DFT results

Crystal	Space group	Method	Result
Sn4Cu2Ni	C2/m, No. 12	r²SCAN	average volume of nickel atoms by Bader partitioning 14.7 Å3; average volume of copper atoms by Bader partitioning 14.0 Å3; average volume of tin atoms by Bader partitioning 22.4 Å3
La5CO4	I4/m	r²SCAN	absorption cross section per particle volume (C_abs/V) for a small sphere immersed in water, 400 to 700 nm 34 μm²/μm³; absorption cross section per particle volume (C_abs/V) for a small sphere immersed in water, 700 to 1350 nm 20 μm²/μm³
GaIr4Y2Ge3	P-4m2, No. 115	r²SCAN	dNN(Ir–Ge) 2.40 Å; dNN(Ir–Ga) 2.49 Å; dNN(Y–Ir) 3.17 Å
AlCr2V3	P4/mmm, No. 123	r²SCAN	imaginary part of the dielectric constant due to interband transitions at 3 eV 29; imaginary part of the dielectric constant due to interband transitions at 5 eV 8.6